Simulation summary

Compound	Space group	System	Theory	Remark	Result
WPt$_3$Cu$_2$(101)	P4/mmm	10.7 Å slab	rMS-RPBEl	-	work function 4.87 eV
Y$_3$ScRh$_4$Te$_4$	P-43m	-	SCAN	-	electron effective mass 0.09 m_e
Ca$_3$Zn$_2$Ga(110)	P4/mmm	5.1 Å slab	r²SCAN	-	work function 2.78 eV
NaBaGaF6	P312	Pb substituting for Na, 1 in 6	r2SCAN+rVV10	-	theoretical widest gap near the Fermi level 4.173 eV; theoretical gap between filled and empty levels 1.298 eV
UNi4Sn	F-43m	Zn substituting for Sn, 1 in 4	GGA-PBEsol	-	density of states within about 0.4 eV of the Fermi level 1.532 states/eV per atom; spin polarisation near the Fermi level 35.37 %; net spin moment of the cell 2.413 μB; largest spin moment on one atom 0.704 μB
NiSi$_2$	-	(311) surface slab, thickness ~15 Å, Ge replacing the outermost Si atoms	HSE	-	work function 4.76 eV
Ti3Co2RuSi3	Amm2	-	r²SCAN	-	theoretical band gap 0.00 eV
Mg$_2$Au$_3$Bi(110)	P4/mmm	9.4 Å slab	DFT-LDA	doubtful	density of states within about 0.2 eV of the Fermi level 0.293 states/eV per atom
Mg2TeCl2	R-3m	Bi substituting for Te, 1 in 7	SevenNet-l3i5+D3(BJ) (machine-learned potential)	-	substitution energy 1.96 eV
CsRbHCl	R3m	neutral Cs interstitial, 28-atom cell, from the pure elements	optB88-vdW	doubtful: it includes the strain energy of another functional's geometry	formation energy 2.04 eV
Ag$_2$InGaGeO$_6$	C2	-	TASK	-	hole mass (harmonic mean over directions) 1.858 m_e
Co$_3$NiB$_4$	Cm	-	MACE-MPA-0 (machine-learned potential)	-	shear modulus (Hill average) 114.3 GPa; Young's modulus (Hill average) 298.1 GPa; highest zone-centre vibration of the computed cell 683.6 cm⁻¹; energy of mixing from CoB and NiB in the Cmcm structure 1.443 meV/atom; Poisson's ratio (Hill average) 0.304; longitudinal speed of sound in a polycrystal 7.438 km/s
YSc$_4$AlN$_6$	P3m1	neutral $\mathrm{Y_{Al}}$ center, 48-atom supercell	OFR2	-	theoretical gap between filled and empty levels 0.116 eV
TiCoPtAl	I-4m2	-	PBEsol+DMFT	-	largest lasting moment of a d shell in the paramagnet 0.238 μB; largest instantaneous moment of a d shell 1.579 μB; mass enhancement of the quasiparticles 1.301
Ti$_9$InAl$_2$	P4/mmm	-	MS-B86bl	-	density of states within about 0.4 eV of the Fermi level 1.167 states/eV per atom
Pb$_4$STe$_3$	C2/m	-	HSE06@PBE	-	theoretical band gap 1.04 eV
RbLiPbCl$_6$	P312	-	PET-MAD-S 1.6 (machine-learned potential)	-	shear modulus (Hill average) 7.02 GPa; Young's modulus (Hill average) 18.00 GPa; elastic constant C11 27.60 GPa; elastic constant C12 10.21 GPa; elastic constant C13 8.53 GPa; elastic constant C33 17.44 GPa
SrMgSe$_2$	R-3m	-	r²SCAN	-	formation energy -1.86 eV/atom
Rh3In	Pmmn	(100) surface, 9.0 Å film	optB88-vdW	-	work function 4.76 eV
BaPdCl$_4$(010)	Pbcn	12.4 Å slab	HSE	-	mean distance to the nearest neighbour 2.445 Å; distance between the film's outermost nuclei 10.61 Å; shortest distance between two atoms 2.308 Å
MgCd$_2$Hg$_2$O$_5$	C2/m	-	MACE-MPA-0 (machine-learned potential)	-	shear modulus (Hill average) 30.89 GPa; Young's modulus (Hill average) 84.43 GPa; highest zone-centre vibration of the computed cell 385.5 cm⁻¹; Poisson's ratio (Hill average) 0.366; longitudinal speed of sound in a polycrystal 4.061 km/s; transverse speed of sound in a polycrystal 1.864 km/s
Rb$_2$CaZn$_2$S$_4$(010)	C2/m	7.9 Å slab	mBEEF	doubtful: it includes the strain energy of another functional's geometry	surface energy 0.57 J/m2
PtPd$_8$	I4/mmm	-	PET-OMAD-S (machine-learned potential)	-	bulk modulus 213 GPa
TiVSnS$_6$	R3	freestanding sheet, 2-layer	r2SCAN+rVV10	doubtful: the cells may differ in a second way, such as a distortion that only some of them made, so their differences needn't come from the stated change	work function 5.93 eV